Crystal, Symmetry, Case, Method, Result
Ni2CoFe2Mn (110) surface, P4mm, 3.5 Å thin film, DFT-PBEsol, mean nearest-neighbour distance 2.400 Å; height difference between the highest and lowest nuclei in the film 2.082 Å; min. internuclear distance 2.352 Å
SnSr2O2S2 (010) surface, C2/m, 9.5 Å thin film, hybrid DFT (HSE06), mean nearest-neighbour distance 2.254 Å; height difference between the highest and lowest nuclei in the film 8.456 Å; min. internuclear distance 1.924 Å
La2Mo2C3, C2/m, "(010) surface, 5.1 Å film", DFT (r2SCAN), mean nearest-neighbour distance 2.146 Å; height difference between the highest and lowest nuclei in the film 3.617 Å; min. internuclear distance 1.988 Å
LaLi2NaP2 (11-20) surface, P-3m1, 4.3 Å thin film, hybrid DFT (HSE06), mean nearest-neighbour distance 2.604 Å; height difference between the highest and lowest nuclei in the film 3.119 Å; min. internuclear distance 2.492 Å
InAuHf (001) surface, Cmcm, 5.1 Å thin film, DFT (r2SCAN), mean nearest-neighbour distance 2.840 Å; height difference between the highest and lowest nuclei in the film 4.081 Å; min. internuclear distance 2.748 Å
Hf2VCN2, P3m1, "(11-20) surface, 9.4 Å film", DFT (r2SCAN), mean nearest-neighbour distance 2.066 Å; height difference between the highest and lowest nuclei in the film 7.883 Å; min. internuclear distance 1.848 Å
Al4Pt2RhRu (110) surface, P4mm, 4.3 Å thin film, DFT (r2SCAN), mean nearest-neighbour distance 2.541 Å; height difference between the highest and lowest nuclei in the film 2.211 Å; min. internuclear distance 2.499 Å
Al5Cu2CoRh2 (010) surface, Amm2, 8.3 Å thin film, DFT-PBEsol, mean nearest-neighbour distance 2.489 Å; height difference between the highest and lowest nuclei in the film 6.783 Å; min. internuclear distance 2.400 Å
YPSe4, P-1, "2D sheet, layer count 2", r2SCAN+D3(BJ), mean nearest-neighbour distance 2.305 Å; out-of-plane distance between the outermost atoms 12.62 Å; mean interlayer d-spacing 7.120 Å
trirutile-type Ta2NiO6 (100) surface, -, 7.1 Å thin film, hybrid DFT (HSE06), mean nearest-neighbour distance 1.907 Å; height difference between the highest and lowest nuclei in the film 6.771 Å; min. internuclear distance 1.806 Å
Ga3IrMg3Ge2 (10-10) surface, P-62m, 5.9 Å thin film, DFT (r2SCAN), mean nearest-neighbour distance 2.616 Å; height difference between the highest and lowest nuclei in the film 4.512 Å; min. internuclear distance 2.555 Å
BiZnCu, Cmcm, "2D sheet, layer number N = 1", r2SCAN+D3(BJ), mean nearest-neighbour distance 2.634 Å; out-of-plane distance between the outermost atoms 6.479 Å